crystal & space group & functional & volume [Å³ per atom] \\
\hline
Xe (xenon) & Im$\bar{3}$m & HSE06+D3 & 73 \\
TlSrO$_{6}$I & P312 & SOGGA11 & 17 \\